Computed values

Task: estimate the PW91 result for the (010) orthorhombic PdSi2Ti surface (space group Pmn2_1, No. 31) (11.8 Å thick film).
Answer: workfunction 4.59 eV

Q: What does PET-OMAD-S (machine-learned potential) give for trigonal Pb2SeSnTe2 (space group P-3m1, No. 164)?
A: The volume is 30.9 Å³ per atom.

Q: What does WC give for rhombohedral BiLuSbSc (space group R3m, No. 160)?
A: The formation energy per atom is -0.88 eV atom⁻¹.

Task: estimate the PBE+D3(BJ) result for a freestanding sheet of rhombohedral In2SeTe (space group R3m, No. 160) (2 monolayers) (remark: doubtful).
Answer: electron affinity 4.25 eV

Q: What does PBE+D3(BJ) give for Ga2CS (space group R3m)?
A: The calculated minimum vertical band gap is 0.976 eV.

Q: What does r²SCAN+rVV10 give for orthorhombic K2Se3 (potassium triselenide) (space group Cmc2_1, No. 36) (remark: doubtful: it includes the strain energy of another functional's geometry)?
A: The formation energy per atom is -0.93 eV atom⁻¹.

Task: estimate the r²SCAN result for hexagonal Hf3N8Nb4Zr (space group P-6m2, No. 187).
Answer: formation energy per atom -1.55 eV atom⁻¹

Q: What does RPBE give for the (11-20) WZ gallium(III) arsenide surface (12.2 Å thick film)?
A: The ionisation energy is 4.83 eV.
As measured, GaAs (F-43m) has an ionisation energy of 5.5 eV (photoemission threshold).

Q: What does PET-OMAD-S (machine-learned potential) give for the (100) tetragonal AgCuIn4 surface (space group I422, No. 97) (10.2 Å thick film)?
A: The surface energy γ is 0.67 J m⁻².

Task: estimate the GGA-PBE result for the (11-20) trigonal CdMgSe2 surface (space group P3m1, No. 156) (8.6 Å thick film).
Answer: electron affinity 4.01 eV

Q: What does revPBE give for N substituting for O (site 2 of 6) in SnSiO4 (space group P2) (8.33% N)?
A: The calculated maximum bandgap in the neighbourhood of the Fermi energy is 1.792 eV and the calculated energy gap between occupied and unoccupied states is 0.387 eV.

Q: What does GGA-PBE give for the (100) monoclinic FeGe2Mn surface (space group P2_1, No. 4) (13.9 Å thick film)?
A: The D(E) averaged from about 0.2 eV below to about 0.2 eV above EF is 0.693 states/eV per atom, the spin polarization P close to the Fermi level is -42.56 % and the largest atomic spin magnetic moment is 2.976 Bohr magnetons.

Task: estimate the PBE0@PBE result for a freestanding sheet of β-gallium(II) selenide (1L).
Answer: electron affinity 3.09 eV
As measured, GaSe (phase not stated) has an electron affinity of 3.35 eV.

Q: What does HSE06@PBE give for a freestanding sheet of monoclinic HfSSe (space group P2_1/m, No. 11) (1L)?
A: The ionisation energy is 6.25 eV.

Task: estimate the GGA-PBEsol result for In2AsN (space group P-4m2) (remark: doubtful: it includes the strain energy of another functional's geometry).
Answer: energy of mixing ΔE_mix (reference states: InN and InAs, both in space group F-43m) 196.5 meV/atom

Q: What does MACE-MPA-0+D3(BJ) (machine-learned potential) give for ScGaO3 (space group R32)?
A: The formation energy per atom is -2.88 eV atom⁻¹.

Task: estimate the HSE06@PBE result for orthorhombic MgS2SeZn2 (space group F222, No. 22).
Answer: calculated energy gap 2.91 eV

Task: estimate the rSCAN result for the (11-20) rhombohedral CaGa2Sb2 surface (space group R-3m, No. 166) (4.4 Å thick film).
Answer: calculated minimum vertical band gap 1.221 eV

Q: What does GGA-PBEsol give for In substituting for Hg in CdHgSe2 (space group P3m1) (25% In)?
A: The unit cell dimension a is 4.378 Å, the c-axis length is 7.019 Å, the average nearest-neighbor distance at the 4-coordinate dopant site is 2.656 Å and the volumetric strain based on volume per atom is 1.660 %.

Q: What does rVV10 give for a freestanding sheet of monoclinic HfSe4Ti (space group C2/m, No. 12) (3 monolayers)?
A: The workfunction is 5.47 eV.

Q: What does r²SCAN give for Sr incorporated on the K sublattice (site 1 of 4) in monoclinic BiK6S8Sb (space group Cm, No. 8) (16.7% Sr doping)?
A: The cell spin magnetic moment is 1 Bohr magnetons and the largest atomic spin magnetic moment is 0.149 Bohr magnetons.

Q: What does GGA-PBEsol give for orthorhombic C2Ge3Si5 (space group Imm2, No. 44)?
A: The formation energy per atom is 0.21 eV atom⁻¹.

Q: What does GGA-PBEsol give for the (111) fcc nickel surface (4.0 Å thick film)?
A: The magnetic moment per atom is 0.72 μB/atom.

Task: estimate the GGA-PBE result for a (010)-cut slab of CoTe2 (cobalt ditelluride) (≈9 Å thick, Te → Se substitution at the outermost Te sites).
Answer: magnetic moment per atom 0.14 μB/atom

Q: What does GGA-PBE give for the (010) surface of Ga3AlSb4 (space group Cm) (10.8 Å film) (remark: doubtful: it includes the strain energy of another functional's geometry)?
A: The surface energy γ is 0.47 J m⁻².

Q: What does GGA-PBEsol give for a neutral vacant Cs site in hexagonal CsLuS2 (space group P6_3/mmc, No. 194) (32-atom simulation cell, with respect to the elemental phases)?
A: The defect formation enthalpy ΔHf is 2.88 eV.

Task: estimate the MACE-MPA-0+D3(BJ) (machine-learned potential) result for rhombohedral Al2GaInO6 (space group R3, No. 146).
Answer: volume 9.8 Å³ per atom

Task: estimate the rev-vdW-DF2 result for orthorhombic Al2NbRu3 (space group Cmmm, No. 65).
Answer: D(E) averaged from about 0.4 eV below to about 0.4 eV above EF 0.385 states/eV per atom

Q: What does GGA-PBE give for tetragonal Hg3MgTe4 (space group I-42m, No. 121)?
A: The volume is 36.7 Å³ per atom.

Q: What does RPBE give for trigonal S5Se3SnTaW2 (space group P3m1, No. 156)?
A: The D(E) averaged from about 0.4 eV below to about 0.4 eV above EF is 0.318 states/eV per atom.

Q: What does PET-MAD-S 1.6+D3(BJ) (machine-learned potential) give for the (100) tetragonal AlAs5Ga4 surface (space group I-4, No. 82) (9.1 Å thick film)?
A: The surface energy γ is 1.28 J m⁻².

Task: estimate the PET-MAD-S 1.6 (machine-learned potential) result for cubic spinel Ge2N4Si.
Answer: maximum phonon frequency at Γ (simulation cell) 891.2 cm^-1 and energy of mixing ΔE_mix (reference states: Ge3N4 and Si3N4, both in space group Fd-3m) 65.16 meV/atom